Calculated properties

Ag4Ga3 (Fmm2) by N12 -> density of states within about 0.4 eV of the Fermi level 0.338 states/eV per atom
TaPtSi (Pnma) by vdW-DF3-opt1 -> density of states within about 0.4 eV of the Fermi level 0.521 states/eV per atom
Ta7Ge (Fmmm) by AM05 -> density of states within about 0.4 eV of the Fermi level 0.958 states/eV per atom
orthorhombic PtSi (Pnma) by optPBE-vdW -> density of states within about 0.4 eV of the Fermi level 0.271 states/eV per atom